DFT results

low-cristobalite SiO2(101) carrying 4.9 single silanol (≡Si–OH) sites per nm², etch step (*O)SiF2(CH3) + HF(g) + NH3(g) → *OH + NH3(g) + SiF3(CH3)(g) (HF breaking the last Si-O back bond, with NH3 as the proton's relay), simulation box with 1.63 nm² in-plane area by r2SCAN+rVV10 (remark: a proton is already shared or passed in the adsorbed state) => ZPVE correction to ΔE_coads of the two molecules in the pre-reaction state 0.22 eV